Calculated properties

| formula | system | method | remark | ΔBE(Ga 2p) relative to the Ga mean in the defect-free film [eV] |
|---|---|---|---|---|
| amorphous oxide of Ga and Zn in the atomic ratio 5:1 | Ga atom (neighbours O at 1.85, 1.87, 1.92, 1.96 and 2.07 Å; nearest metal Ga at 2.89 Å), quenched structure 6, no defects | HSE06 ΔSCF on r2SCAN geometries | not checked against measurements; a learned potential made the glass | -0.36 |
| amorphous Ga₂O₃ (a-Ga₂O₃) | Ga atom (neighbours O at 1.83, 1.83, 1.86 and 1.90 Å; nearest metal Ga at 3.07 Å), quenched structure 5, no defects | HSE06 ΔSCF on r2SCAN geometries | not checked against measurements; a learned potential made the glass | 0.13 |